Compound; Symmetry; Theory; Result
K2Se2O7; C2/c; r2SCAN; "highest phonon frequency ω_max 992 cm^-1; highest long-wavelength LO phonon frequency ωLO 992 cm^-1; arithmetic mean of the phonon frequencies 351 cm^-1; θD (from mean phonon frequency) 674 K; largest gap in the vibrational density of states (VDOS) 198 cm^-1; ZPE 65.3 meV/atom"
GaAlN2; P3m1; r2SCAN; "direction-averaged coefficient of linear thermal expansion (CLTE) at 300 K 3.4 10⁻⁶/K; mean αL (300–1000 K) 5.0 10⁻⁶/K; coefficient of thermal expansion at 300 K in the full quasiharmonic approximation 3.4 10⁻⁶/K; mean Gruneisen coefficient γ(300 K) 0.81; thermal pressure coefficient at 300 K 2.0 MPa/K; zero-point volume expansion 0.74 % of volume"